1. SiO2 (P6322), -2.4% uniaxial strain along [0001]: rigid-ion Morse (force field) (remark: doubtful) E(ε) − E(0) 6.173 meV/atom, longitudinal stress in uniaxial tension (+) or compression (−) -4.817 GPa
2. Fe₃Ir₂Ni₅ (P3m1, trigonal), [0001] axis strained by +3%, remaining dimensions unchanged: PET-OMat-S (machine-learned potential) E(ε) − E(0) 10.68 meV/atom, longitudinal stress in uniaxial tension (+) or compression (−) 9.149 GPa
3. Fe5Co2Pt (R3m), +4.5% biaxial strain in the (0001) plane: CHGNet 0.3.0 (machine-learned potential) E(ε) − E(0) 35.32 meV/atom, average in-plane stress (σxx + σyy)/2 (tensile > 0) 10.35 GPa
4. GeSi2 (P-3m1), +2.4% biaxial strain in the (0001) plane: SevenNet-0 (machine-learned potential) E(ε) − E(0) 10.40 meV/atom, average in-plane stress (σxx + σyy)/2 (tensile > 0) 3.118 GPa
5. B2 MnNi, -1% uniaxial deformation along [001]: PET-OMat-S (machine-learned potential) E(ε) − E(0) 0.179 meV/atom, longitudinal stress in uniaxial tension (+) or compression (−) -0.510 GPa
6. AlC₂Cr₂Ti (P6₃/mmc, hexagonal), shear strain of +1.12% between the [11-20] and [0001] directions: PET-OMat-S (machine-learned potential) E(ε) − E(0) 0.542 meV/atom, shearing stress 1.418 GPa
7. orpiment (As2S3) (P21/c), -1% biaxial strain in the (010) plane: r2SCAN+D3(BJ) E(ε) − E(0) 1.448 meV/atom, average in-plane stress (σxx + σyy)/2 (tensile > 0) -0.912 GPa
8. ordered In₀.₈Ga₀.₂N (I4/m, tetragonal), +0.8% uniaxial deformation along [100]: PBEsol E(ε) − E(0) 0.509 meV/atom, longitudinal stress in uniaxial tension (+) or compression (−) 1.785 GPa
9. As₂Te (P-3m1, trigonal), +0.75% uniaxial deformation along [1-100]: MACE-MPA-0+D3(BJ) (machine-learned potential) E(ε) − E(0) 0.217 meV/atom, longitudinal stress in uniaxial tension (+) or compression (−) 0.380 GPa
10. AsC₂Hf₄Mg (P-6m2, hexagonal), +1.6% uniaxial deformation along [0001]: SevenNet-l3i5 (machine-learned potential) E(ε) − E(0) 1.214 meV/atom, longitudinal stress in uniaxial tension (+) or compression (−) 1.405 GPa
11. ordered Ge₀.₅Si₀.₅O₂ (P-42₁m, tetragonal), under biaxial strain of +1.6% in the (001) plane, other dimensions fixed: rigid-ion Morse (force field) E(ε) − E(0) 7.963 meV/atom, average in-plane stress (σxx + σyy)/2 (tensile > 0) 8.501 GPa
12. Pb4STe3 (R-3m), +3% biaxial strain in the (0001) plane, other dimensions held: PBEsol E(ε) − E(0) 17.54 meV/atom, average in-plane stress (σxx + σyy)/2 (tensile > 0) 2.823 GPa